Simulation summary

Formula  Space group  System  Method  Calculated band gap [eV]
rhombohedral Pb4ZnS4Se  R3m  -  hybrid DFT (HSE06)  1.4
monoclinic C6HBr2N3O6  C2  at p = 1.5 GPa  HSE06+D3(BJ)  3.5